Computed values

## cubic In2O3, interstitial N (N(i)), charge +2, spin 1/2, about C1 symmetry, nucleus: In with 5 O at 2.11 to 2.16 Å, 3.28 Å from the atom with the most spin
r²SCAN on HSE06 geometries results
NQCC of ¹¹⁵In: 227 MHz
Voronoi spin population of the atom: 0.006 electrons